Simulation summary

r2SCAN, with faces that a learned potential relaxed and DFT didn't predicts that tetragonal scandium niobate (I4$_{1}$md, tetragonal) has a formation energy of a 5 nm particle, from slabs that a learned potential relaxed and DFT didn't of -3.201 eV per atom.

r2SCAN, with faces that a learned potential relaxed and DFT didn't predicts that tetragonal TiEu$_{2}$O$_{4}$ (I4/mmm, tetragonal) has a formation energy of a 5 nm particle, from slabs that a learned potential relaxed and DFT didn't of -3.241 eV per atom.